RPBE predicts that a Hf(Fe) center in ferrite (Fe) has a local moment on the solute of -0.4 μB and a change in the total moment from the defect of -3.6 μB.